DFT results

Q: What does r2SCAN give for the vacancy-Ti pair (V(Hf)–Ti(Hf)) in polar orthorhombic HfO₂ (Pca2₁, #29) (remark: Ti_Hf–v_Hf(+2) can rearrange into a lower defect; the host may rearrange around Ti_Hf–v_Hf(+2); Ti_Hf–v_Hf can rearrange into a lower defect)?
A: The metastable E(+2/+1) - E_VBM is 0.09 eV.

Task: estimate the r2SCAN result for a (001)-oriented Bi₂HoO₄Br surface (P4/mmm, #123) (terminated by half a layer of Br over Bi) (remark: 4f levels left out).
Answer: azimuthally averaged tensile surface stress 0.3 N/m

Q: What does r²SCAN with HSE06 band edges give for Ga on the Cu site in Ga₂Cu₂TeS₃ (C2, #5) (remark: further charges may be stable)?
A: The E(+2/0) - E_VBM is 1.00 eV and the E_CBM - E(+2/0) is 0.77 eV.

Task: estimate the DD-RSH-CAM result for a Si atom occupying a Ga lattice site in GaCu₂BS₄ (I4̄, #82) (remark: further charges may be stable).
Answer: E(+1/-1) - E_VBM 2.56 eV, E_CBM - E(+1/-1) 0.97 eV, E(-1/-3) - E_VBM 3.33 eV and E_CBM - E(-1/-3) 0.20 eV